DFT results

Calculations on low-density amorphous InGaZnO4 (5.24 g/cm³) with one O atom replaced by N (at an O site originally bonded to Ga at 1.84 Å, Ga at 1.84 Å, Zn at 2.04 Å) with HSE06 (relaxed in HSE06) (remark: a learned potential made the glass; not checked against measurements, and a related check on crystals missed; one site in one model) yield a defect correlation energy U_eff of 0.56 eV.